First-principles data

## Ba7Sr8Sn(O2)16 (P1, no. 1)
r2SCAN0 results
formation energy: -1.94 eV/atom

## YCu4Ag (F-43m, no. 216)
r2SCAN meta-GGA results
net magnetic moment: 0.00 μB/atom